Simulation summary

Q: What does DFT (LDA) give for ordered WS₁.₂₅Se₀.₇₅ in Pm, no. 6 (Pm ordering, 55% unlike pairs) (remark: doubtful: it includes the strain energy of another functional's geometry)?
A: The energy relative to the Pm ordering with 35% unlike pairs is -6.998 meV per atom.